First-principles data

Q: What does r2SCAN meta-GGA give for CmHPo (P-6m2, no. 187)?
A: The spacing between the uppermost valence band and the next one of like spin is 0.00 eV.

Task: estimate the r2SCAN meta-GGA result for intermetallic Y₂Ni₂Ag₃ (Cmmm, no. 65).
Answer: n(Y 4d) per atom summed over filled states 2.2, Y 4d-band center vs. EF (occupied states) -2.37 eV, n(Ni 3d) per atom summed over filled states 8.9, Ni 3d-band center vs. EF (occupied states) -1.92 eV, n(Ag 4d) per atom summed over filled states 9.8 and Ag 4d-band center vs. EF (occupied states) -4.96 eV

Q: What does r2SCAN meta-GGA give for intermetallic Pd₂InGa (P4/mmm, no. 123)?
A: The g(EF) is 0.36 per eV per atom.

Q: What does r2SCAN meta-GGA give for NiZrSe2 (P2/m)?
A: The reflectance at 450 nm is 44 %, the reflectance at 550 nm is 41 %, the reflectance at 633 nm is 43 % and the reflectance at 650 nm is 43 %.

Q: What does r2SCAN meta-GGA give for the zirconium titanium tantalum nitride Zr₃Ti₂TaN₆ (C2/m, no. 12)?
A: The imaginary part of the dielectric constant due to interband transitions at 0.5 eV is 70, the imaginary part of the dielectric constant due to interband transitions at 0.75 eV is 23, the imaginary part of the dielectric constant due to interband transitions at 1 eV is 10, the imaginary part of the dielectric constant due to interband transitions at 1.25 eV is 6.2, the imaginary part of the dielectric constant due to interband transitions at 1.5 eV is 4.6 and the imaginary part of the dielectric constant due to interband transitions at 2 eV is 3.2.

Q: What does r2SCAN meta-GGA give for the yttrium tin silicide Y₂SnSi (P2₁/m, no. 11)?
A: The reflectance dip wavelength is 690 nm and the R_min at the reflectivity dip is 40 %.

Q: What does r2SCAN meta-GGA give for intermetallic Ti₈PdSn₂ (C2/m, no. 12)?
A: The g(EF) is 0.86 per eV per atom.

Task: estimate the HSE06 hybrid DFT result for the radium gadolinium bismuth oxide Ra₂GdBiO₆ (R-3, no. 148).
Answer: calculated Eg 3.5 eV